Calculations on Zn4TeSe3 (R3m) with DD-r2SCANH with spin-orbit coupling yield a theoretical bandgap of 1.56 eV.

Calculations on BaYAgSe3 (Cmcm) with HSE06 yield a theoretical bandgap of 2.11 eV.

With HSE06, we obtain for Nd5AgTe4 (Immm) (remark: 4f levels left out) a theoretical bandgap of 0.00 eV.

Calculations on IrB3 (P6_3/mmc) with r²SCAN yield a theoretical bandgap of 0.00 eV.